LaCuAl2Ga [Fmm2, orthorhombic] by HISS → DOS near EF (about ±0.4 eV) 0.238 states/eV per atom, largest normal-mode wavenumber at the simulation cell's Brillouin-zone center 308.2 cm-1
ferrous sulfide [P6_3/mmc, hexagonal] by DFT (LDA) (remark: doubtful) → average band velocity magnitude at EF 2.531 10⁵ m/s
Hf4GaPbAs6 [I-42m] by DFT-PBEsol → calculated bandgap 0.00 eV
Zr3Mo3N4 [R32] by DFT-PBEsol → bulk modulus K 266 GPa
NaLuO2 [P63/mmc], +2% uniaxial strain along [1-100] by B1WC → calculated bandgap 4.89 eV
Gd3GaC [Pm-3m, cubic] by DFT-r2SCAN (remark: without LO-TO splitting) → highest phonon wavenumber at q = 0 (without LO–TO splitting) 276 cm-1
CaNbNO2 [P4mm, tetragonal] by DFT-r2SCAN → bulk modulus K 103 GPa
Ba2SeH2 [P-3m1] by WC → calculated bandgap 1.91 eV
Mg2NiPd [Fm-3m, cubic] by PET-OMat-S (machine-learned potential) → V/N 15.1 Å³/atom
CeAu2Al [Fm-3m, cubic] by PET-OMat-S (machine-learned potential) (remark: doubtful: the cell is unstable against strain in DFT) → elastic stiffness constant C11 111.3 GPa, elastic stiffness constant C12 75.31 GPa, elastic stiffness constant C44 -17.61 GPa
ordered InTe0.25Se0.5S0.25 [Cm, monoclinic], -1.5% biaxial strain in the (100) plane by r²SCAN+D3(BJ) → frequency of the lowest Γ-point optical mode (negative values denote imaginary frequencies) 39.82 cm-1
In2AlBP4 [Amm2, orthorhombic] by DFT-r2SCAN (remark: without LO-TO splitting) → highest phonon wavenumber at q = 0 (without LO–TO splitting) 585 cm-1
CuAgHgSnS4 [I-4, tetragonal], +2.25% biaxial strain in the (001) plane, other dimensions held by DFT-r2SCAN → elastic strain energy 9.438 meV atom⁻¹, mean in-plane stress (negative in compression) 2.787 GPa
Ba3Sc4O9 [R-3, rhombohedral], +3% biaxial strain in the (11-20) plane by DFT-r2SCAN → (11-20) out-of-plane strain -1.644 %
Pb3ZnSe4 [P4/mmm] by GFN1-xTB (tight binding) → elastic stiffness constant C44 15.60 GPa, Poisson's ratio (Hill) 0.312, longitudinal wave velocity of the polycrystalline aggregate 3.868 km s⁻¹, isotropic aggregate VS 2.023 km s⁻¹, θD from the mean sound velocity 229.6 K
TaMnRu2 [P4/mmm] by optB88-vdW+SOC → magnetization M 0.96 Bohr magnetons per atom